When ZnGa₂PoTe₃ in Cm, No. 8 is calculated with PBEsol, the enthalpy of mixing ΔH_mix from the Fmm2 end members ZnGa₂Po₄ and ZnGa₂Te₄ is 0.653 meV/atom.